Simulation summary

Calculations on Ca incorporated on the K sublattice (Ca_K) in monoclinic K₂RuF₂Cl₄ (space group #12) (1/8 substitution) with HSE12 yield a theoretical gap between filled and empty levels of 0.912 eV, a net spin moment of the cell of 7 μB and a largest spin moment on one atom of 1.394 μB.